Simulation summary

Calculations on a Ti-for-Hf substitution adjacent to a Sc-for-Hf substitution (Ti_Hf–Sc_Hf) in monoclinic hafnium(IV) oxide (charge -1, atom: Ti with 7 O at 1.83 to 2.34 Å, part of the defect) with r2SCAN yield a QTAIM atomic charge of Ti in the ground state of 2.30 e. Calculations on the reactant complex of the gas-phase ligand exchange Sc(acac)3 + AlH3 → ScH(acac)2 + AlH2(acac) (singlet; acac: acetylacetonate) with ωB97X-D3(BJ) yield a r(Al–O) for the bond made in the reaction of 1.95 Å and an Al-O MBO (bond formed on reaction) of 0.47. Calculations on the band of the symmetric Mo-N stretch of N bonded to three Ga and Mo (mixed with the Ga-N stretch of N bonded to three Ga and Mo; one mode per cell) at the reacting site after the step MoO2Cl2 → MoO2Cl* + Cl* on clean GaN(10-10) (1.0 nm² cell) with rev-vdW-DF2 (remark: not checked against measurements; the product may have lower forms) yield an out-of-plane IR intensity per cell of 23 km/mol. Calculations on a Ga-for-Al substitution adjacent to a C-for-O substitution (Ga_Al–C_O) in corundum (aluminum(III) oxide) (charge 0, spin 1, about C1 symmetry) with PBEsol on HSE06 geometries yield a sum of Al atomic spin populations of 0.18 electrons, a sum of C atomic spin populations of 1.34 electrons, a sum of Ga atomic spin populations of 0.03 electrons and a sum of O atomic spin populations of 0.46 electrons. With rev-vdW-DF2, we obtain for the reaction Al(N(CH3)2)(dmap)* → Al(dmap)* + N(CH3)2* on Al/Cu-terminated η2-CuAl(001) (axes b < c < a) (dmap: 1-dimethylamino-2-propoxide) a length of the breaking Al-N bond in the transition state of 3.21 Å, a ν_imag of the transition state (magnitude, slab frozen) of 117 cm^-1, a Bader charge on the adsorbate in the transition state (net) of -0.97 e and a ΔZPE‡ (forward) of -0.07 eV. Calculations on H2O adsorbate on the Si-terminated (011) surface of PtSi (axis setting b < a < c) precovered with 15.8 Si atoms per nm² (1.58 nm² cell) with RPBE//rev-vdW-DF2 (remark: the same calculation in rev-vdW-DF2 missed its lab check on clean surfaces; the surface itself rearranges; the search may have missed a lower arrangement of the layer) yield an Ead (negative = bound) of 0.12 eV and a shift in adsorption energy vs. the clean surface (positive if weaker) of 0.28 eV. With optB88-vdW on rev-vdW-DF2 geometries, we obtain for an ordered monolayer of the thiol C6H5F9S (R-SH → RS* + ½ H2, R = 1H,1H,2H,2H-perfluorohexyl) on clean platinum (111) surface (2.5 molecules per nm², 1 per cell) (remark: not checked against measurements; noisy by about 0.05 eV) a work function of the unfunctionalized surface of 6.00 eV. Calculations on the etch step (*GeF)(*Si)2SiF + F2(g) → (*GeF)(*Si)SiF2 + *SiF (F2 breaking the Si-Si back bond) on (100)-oriented Si0.5Ge0.5 with a 2×1 surface whose dimer atoms each carry one F (at the Si that starts bonded to F at 1.59, Si at 2.35, Si at 2.35 and Ge at 2.47 Å, whose 2.35 Å bond breaks, 1.22 nm² cell) with r²SCAN+rVV10 (remark: its k-points omit Γ, so the gap may be too wide; one random arrangement of the alloy) yield a position of the slab's highest filled level prior to reaction, with the vacuum level set to zero of -7.05 eV, a LUMO level of the slab before the etch step (E_vac = 0) of -5.64 eV, an E_HOMO − E_vac of the slab (after the step, any gaseous product desorbed) of -7.10 eV and a bottom of the slab's unoccupied states relative to vacuum at the end of the step, with any evolved gas removed of -5.47 eV. Calculations on the bimolecular gas-phase exchange Ti(CH3)Br3 + Al(CH3)3 → Ti(CH3)2Br2 + Al(CH3)2Br with r²SCAN-D4//ωB97X-D3(BJ) (remark: not checked against measurements) yield an enthalpy change of the reaction at 298 K of 9.0 kJ mol⁻¹. With BEEF-vdW on rescaled rev-vdW-DF2 geometries, we obtain for one Br solute atom at a substitutional site 1.7 Å under the FM Ni(100) surface (Br relaxes off the site) (remark: the same calculation in rev-vdW-DF2 missed its lab check on pure metals; metastable, as the impurity lies over 1 eV lower away from the site) a ΔE_sub for μ(Br) = E(HBr gas) − ½ E(H2 gas) and μ(Ni) = E(FM solid Ni) of 2.75 eV and an impurity segregation energy, E(this site) − E(same site type 5.2 Å deep) of -0.06 eV. With PBEsol ΔSCF on r²SCAN+rVV10 geometries, we obtain for a surface O atom (bonded to H and 2 Zn; 0.2 Å above the adsorbate-free surface's top heavy atom) beside intact adsorbed EtSH on (0001) face of wurtzite-structure ZnO after hydroxylation, carrying 5.6 OH bridges per nm² (coverage 0.92 per nm²) (remark: its lab check passed, but had no case like this; the slab has an unscreened polarization field; the slab's own field lowers the top's lines by roughly 0.2 eV against the substrate's; at best metastable, as a reacted form is lower; a bond of the surface opens) an O 1s binding energy (referenced to the vacuum level of the adsorbate-free surface, calibrated to one measured line) of 534.39 eV and a ΔEB(O 1s) relative to the substrate line of 0.87 eV. Calculations on a Ga atom (bonded to 4 O at 1.84 to 1.89 Å) in amorphous indium gallium oxide with an atomic In:Ga ratio of 1:1 (defect-free, quenched sample 5) with HSE06 on r²SCAN geometries (remark: such values missed their lab check; a learned potential made the glass) yield a gallium-71 quadrupolar coupling C_Q of 9.5 MHz.